{"formula": "TiSiO4", "sg": "F-43m, No. 216", "case": "relaxed from F-43m", "xc": "PBE+U", "remark": "doubtful", "m_e* [m₀]": 4.91}